Simulation summary

CH3N3O2Se (P-1), under 4 GPa / DSH / calculated band gap Eg: 6.71 eV
Pd5CdSb (P4/mmm) / PET-OMAD-S (machine-learned potential) (remark: without LO-TO splitting) / maximum zone-center phonon frequency (no LO-TO splitting): 220 cm⁻¹
Fe3Sn2 (R-3m) / SevenNet-l3i5 (machine-learned potential) / V/N: 16.3 Å^3/atom
Fe7Ni2 (P-3m1), +2.4% biaxial strain in the (0001) plane / PBEsol+DMFT / max. long-lived d moment (PM state): 2.142 μ_B / max. d-shell μ_inst: 2.531 μ_B